Computed values

formula, space group, case, method, remark, result
freestanding anatase (I41/amd) TiO2 (101) slab with 6 cation layers, -, "2×1 cell, bare, doped with 1 Zn for Ti and 1 O vacancy per 39 Å² cell, dopants in the middle layers", r²SCAN+rVV10, not checked against measurements, solution energy (taking up wurtzite ZnO and giving off rutile TiO2) 1.883 eV per Zn; magnitude of the change in the vacuum-level step ΔE_vac due to doping 0.08 eV
amorphous indium-gallium oxide (1:1 In:Ga), -, "O atom (neighbours Ga at 1.93 Å (which has 5 O), In at 2.05 Å (5 O), In at 2.17 Å (6 O)), defect-free, quenched sample 7, 1 eV broadening, energy scale calibrated to ZnO's measured peak", LAK with a full core hole on r²SCAN geometries, not checked against measurements; a learned potential made the glass, absolute height of the 1st of 3 peaks in the oxygen K-edge absorption spectrum 0.82 Mb; σ_abs at O K-edge peak 2 of 3 0.84 Mb; O K-edge XANES peak cross-section (peak 3 of 3) 0.32 Mb
β-SiC, -, "Vac_Si-C_Si pair, in its lowest form at each charge", HSE06, the spin is unsure; not checked against measurements, "formation enthalpy change ΔHf of the defect (q = -1, EF = E_VBM) at -1.5% hydrostatic volumetric strain -175 meV; formation enthalpy change ΔHf of the defect (q = -1, EF = E_VBM) at +1.5% hydrostatic volumetric strain 155 meV; change in defect formation energy at -2% biaxial strain in the (001) plane, most favorable orientation, charge state -1, Fermi level at the VBM -505 meV; change in defect formation energy at +2% biaxial strain in the (001) plane, most favorable orientation, charge state -1, Fermi level at the VBM -25 meV; ΔE_form (-1% strain, uniaxial stress ∥ [110], q = -1, EF at VBM, most stable orientation) -183 meV; ΔE_form (+1% strain, uniaxial stress ∥ [110], q = -1, EF at VBM, most stable orientation) -27 meV"
Ta2N, No. 162, "Bi solute, rich limits set by the pure elements or spontaneous vacancies, ignoring other compounds", PBEsol on r²SCAN geometries, the same calculation in r2SCAN missed its lab check; this route is in doubt, "activation energy for Ta-vacancy-mediated diffusion at equilibrium under Ta-rich conditions, referenced to the most stable site 5.61 eV; equilibrium activation energy for diffusion by the Ta vacancy mechanism, relative to its most stable site (N-rich limit) 4.03 eV"
MoC, No. 187, "brittle cleavage parallel to the (11-20) crystallographic plane, WC-type structure, cut between atomic planes 1.46 Å apart, with Mo and C outermost on both sides", RPBE on rescaled r²SCAN geometries, not checked against measurements, "relaxed cleavage energy (sum over both faces, 1×1 cell) 6.14 J m-2; unrelaxed work of separation (both surfaces combined) 7.08 J m-2; maximum traction under rigid separation (estimated at the r2SCAN peak-traction opening) 55.5 GPa"
"bare Ge(100), with buckled dimers (p(2×2))", -, "surface Ge atom (bonded to 3 Ge, and to P of the adsorbate; 0.5 Å below the adsorbate-free surface's top heavy atom) beside reacted PCl3 (split into Cl2P (on Ge) and Cl (on Ge)), coverage 0.78 per nm²", PBEsol ΔSCF on r²SCAN+rVV10 geometries, "its lab check passed, but had no case like this; a 3p hole stands in for the 3d one; other products may be lower", "Ge 3d5/2 core ionization energy (relative to the vacuum level of the surface with no adsorbate, calibrated using one experimental peak) 33.98 eV; Ge 3d5/2 binding energy shift relative to the substrate peak 0.15 eV"
monoclinic ZrO2, -, "F_i-Cl_O pair, charge -1, spin 1/2, on the O site with 3 Zr at a mean 2.09 Å, about C1 symmetry, nucleus: Zr with 7 O at 2.05 to 2.28 Å, 5.63 Å from the atom with the most spin", r²SCAN on HSE06 geometries, not checked against measurements, CQ(⁹¹Zr) -23.4 MHz
gaseous CFBrI2, -, name: bromofluorodiiodomethane, G0W0@ωB97X-D3(BJ)//ωB97X-D3(BJ), not checked against measurements, "EB of occupied level 11 (numbered from the HOMO, degenerate levels grouped) 20.6 eV; EB of occupied level 12 (numbered from the HOMO, degenerate levels grouped) 22.1 eV; EB of occupied level 13 (numbered from the HOMO, degenerate levels grouped) 23.4 eV; EB of occupied level 14 (numbered from the HOMO, degenerate levels grouped) 26.1 eV; EB of occupied level 15 (numbered from the HOMO, degenerate levels grouped) 38.9 eV"
amorphous indium-gallium oxide (1:5 In:Ga), -, "O atom (bonded to 3 Ga at 1.85 to 1.93 Å), defect-free, quenched sample 6", LAK on r²SCAN geometries, such values missed their lab check; a learned potential made the glass, ¹⁷O QCC (C_Q) 5.21 MHz
the aqueous oxidation of the Si-As bond of SiH2(OH)-AsH2 (a cluster model of arsenic-doped silicon) by H2O2 with F⁻, -, "3 further explicit waters, etchant at 1 mol/L, its parts already together, multistep oxidation", r²SCAN-D4/SMD//B3LYP-D4, this method missed its lab check, Gibbs free energy change from the separated reactants to the product complex at 25 °C -365.7 kJ/mol
clean (111)-oriented Cu2O surface, -, "O atom (in C2F3O2; bonded to C; accepting an H bond from O) of reacted CF3COOH (split into C2F3O2 (on Cu) and H (on O)), coverage 0.81 per nm²", r²SCAN ΔSCF on r²SCAN+rVV10 geometries, "its lab check passed, but had no case like this; another termination may be more stable; the surface is metastable, as it has a lower form; includes a rearrangement of the slab; other products may be lower", "O 1s XPS shift due to initial-state effects, measured from the substrate's own peak -0.58 eV"
aqueous-phase ligand substitution step [Pd(C3H4N2)(H2O)3]²⁺ + C3H4N2 ⇄ [Pd(C3H4N2)2(H2O)2]²⁺ + H2O, -, "ligand, in any protonation state: imidazole", ωB97M-V/SMD//B3LYP-D4 with no outer waters, this method missed its lab check; the method's mean absolute error on like measurements is 9.3 log units, log10 of the association constant at 25 °C 12.6; standard Gibbs free energy of reaction at 25 °C -71.7 kJ/mol
"zinc-blende-type Zn0.67Mg0.33O alloyed with Ga, with cation-site fractions of 4.17% Ga and 2.08% compensating vacancies", -, "stress-free, one quasi-random Zn29Mg16Ga2O48 cell", r²SCAN+rVV10, not checked against measurements, a-axis lattice constant 4.542 Å
Si on Hf's site near the interface of HfO2/SiO2 on Si(001), -, "1.9 Å into the amorphous HfO2 from interface 3, the second interface of SiO2 with HfO2, at a site bonded to 6 O, Fermi level at the VBM of Si, against Si and hcp Hf", HISS, one site in one model; a hybrid's energy for a metal is a doubtful reference; not checked against measurements, ΔHf (q = 0) 2.82 eV
"C dangling bond on a C adatom above a subsurface second-layer C, back-bonded to three Si, near the interface of SiO2 with the polar (0001) and (000-1) faces of 4H-SiC", -, "0.5 Å into the amorphous SiO2 from interface 1, the Si face, (0001), of 4H-SiC against SiO2, total charge +1, reaction: among the atoms of C-H + H in a bond of the channel, a step that breaks C-H, Si-C and Si-H and forms C-Si and C-H", HISS, one path at one site in one model; the same calculation in HSE06 missed its lab check, "energy difference between final and initial states, E_f − Ei -2.62 eV"
boundary diffusion of N along the Σ13 (510)[001] symmetric tilt GB in body-centered cubic Mo, -, -, RPBE, the same calculation in r2SCAN missed its lab check, "ΔE_seg (reference: most stable solute site in bulk Mo, negative = segregation favored) -1.79 eV"